Computed values

r2SCAN predicts that the (301) facet of tetragonal Co8Ni (space group I4/mmm, no. 139) has an electron work function of 5.02 eV.
r2SCAN predicts that the (001) surface of RbIn8As7Te2 (space group P-4m2) has a surface energy γ of 0.27 J/m^2.